Formula; Case; Method; Remark; Log10 of the uptake rate on Ru(0001) over that on H-terminated cristobalite (150 °C); Log10 of the uptake rate on Ru(0001) over that on H-terminated cristobalite (250 °C); Log10 of the uptake rate on Ru(0001) over that on H-terminated cristobalite (350 °C)
bare Ru(0001) versus α-cristobalite SiO2(101) with 4.9 Si-H per nm²; initial uptake of tricarbonyl(trimethylenemethane)ruthenium with no inhibitor, precursor gas at 10 Pa; transition-state theory on optB88-vdW//r2SCAN+rVV10 (no better than guessing on published processes); "r2SCAN+rVV10 missed its lab check on sticking probabilities; first steps on ideal surfaces, not a film's selectivity; this approach missed its lab check on selectivity; uptake on H-terminated cristobalite may be too high; uptake on Ru(0001) may be too high"; 18.9; 15.9; 13.8